First-principles data

crystal, case, functional, remark, result
otherwise H-covered Si(110), "reaction AsH3(g) → AsH2* + H* (dissociative adsorption) at two top atoms that surface each other across a trough (bare Si and bare Si), 1.25 nm² cell", r²SCAN+rVV10, not checked against measurements, adsorption energy before reaction (negative if bound) -0.23 eV; reaction energy (from the separated reactants to the product) -2.64 eV
SiO2(101) surface (α-cristobalite) bearing 4.9 OH/nm² as single silanols, "reaction O-MoCl4* + BEt3 → O-MoEtCl3* + BEt2Cl (ligand swap with a co-reactant; following O-H* + MoCl5 → O-MoCl4* + HCl; the grafted Mo is bonded to one O of the surface), 1.63 nm² cell", HSE06-D3(BJ)//r²SCAN+rVV10, not checked against measurements, "adsorption energy before reaction (negative if bound) -0.45 eV; reaction energy (from the separated reactants to the separated products) -0.22 eV; reaction energy (from the separated reactants to the adsorbed products, before desorption) -0.38 eV; desorption energy of the gaseous product 0.16 eV"